DFT results

We ran MACE-MPA-0 (machine-learned potential) on monoclinic Zn2HfSnO6 (space group No. 14) and found that its lowest optical phonon at the zone centre (negative if imaginary) is 19.05 cm⁻¹.
We ran PET-OMat-S (machine-learned potential) on fluorite-type CoSi2 and found that its lowest optical phonon at the zone centre (negative if imaginary) is 318.8 cm⁻¹.
When EuGa3Al (space group I4mm) is calculated with SevenNet-0 (machine-learned potential), the lowest optical phonon at the zone centre (negative if imaginary) is 46.37 cm⁻¹.
We ran PET-OMAD-S (machine-learned potential) on orthorhombic InGaAlAs3 (space group No. 44) and found that its lowest optical phonon at the zone centre (negative if imaginary) is 53.85 cm⁻¹.
When rhombohedral Mg2CuZnO4 (space group No. 160) is calculated with SevenNet-l3i5 (machine-learned potential), the lowest optical phonon at the zone centre (negative if imaginary) is -125.2 cm⁻¹.
When wurtzite AlN (space group P63mc) is calculated with DFT (PBEsol), the lowest optical phonon at the zone centre (negative if imaginary) is 235.5 cm⁻¹, the mean electronic relative permittivity is 4.563, the long-wavelength refractive index (mean over directions) is 2.136 and the birefringence (extraordinary less ordinary index) is 0.054. When it is measured, the electronic permittivity is 4.6 and the refractive index is 2.2.
When PI3 (space group P63) is calculated with PET-OMat-S+D3(BJ) (machine-learned potential), the lowest optical phonon at the zone centre (negative if imaginary) is 31.45 cm⁻¹.
When NbN (space group P63mc) is calculated with r2SCAN meta-GGA, the lowest optical phonon at the zone centre (negative if imaginary) is 104.9 cm⁻¹.